Simulation summary

- BaAg2TiSe4(010) slab (I222, no. 23), thickness t = 11.2 Å: MACE-MPA-0 (machine-learned potential) γ_surf 0.1 J/m²
- GeSi2C2Sn(010) slab (Cm, no. 8), thickness t = 5.1 Å: vdW-DF-C09 DOS within ~0.2 eV of EF 0.401 states/eV per atom
- ordered Ga0.5Al0.5 (R-3m, no. 166): DFT-PBEsol volume 17 Å³/atom
- AlVN2H (P-6m2, no. 187), neutral vanadium on the Al site, +2% biaxial epitaxial strain on (0001) (ordered-phase indexing), 35-atom simulation cell, elemental phases as reference: DFT-PBEsol E_f -0.2 eV
- Al2GeSiO7 (Cm, no. 8), Fe-on-Si substitution (Fe_Si), 1 of 4 replaced: DFT-PBEsol theoretical E_gap (HOMO-LUMO) 0.618 eV
- Cu2TlTe2 (I4/mmm, no. 139), neutral Cu on the Tl site (Cu_Tl), 25-atom supercell, referenced to the pure elements: DFT (LDA) (remark: doubtful: it includes the strain energy of another functional's geometry) E_f 1.6 eV
- C15 ZrMn2 (Fd-3m), neutral Mn-on-Zr antisite, 24-atom cell, Zr-rich: DFT-PBEsol E_f 1.6 eV
- Rh (Fm-3m), (311) surface, 17.1 Å film: DFT-PBEsol γ_surf 2.8 J/m²
- ordered CdS0.5Te0.5 (P-4m2, no. 115), As-on-Te substitution (As_Te), 1 of 8 replaced: DFT-PBE (remark: doubtful) substitution energy E_sub 1.4 eV
- ordered Hf0.5Ti0.5O2, (001)-cut slab, approximately 7 Å thick, indexed in the unit cell of the ordered structure: WC CBM depth below vacuum 4.1 eV
- PtNiSi2 (Pmn21, no. 31): RPBE DOS within ~0.2 eV of EF 0.291 states/eV per atom
- MgZn4SeTe4(100) slab (Imm2, no. 44), thickness t = 8.7 Å: DFT-PBE CBM depth below vacuum 3.7 eV